{"formula": "Sc4RuPd2Sn", "sg": "R-3m", "xc": "DFT-r2SCAN", "density of states at the Fermi level with spin-orbit coupling [per eV per atom]": 0.28}
{"formula": "ScPtAu2", "sg": "I4/mmm", "xc": "DFT-r2SCAN", "density of states at the Fermi level with spin-orbit coupling [per eV per atom]": 0.39}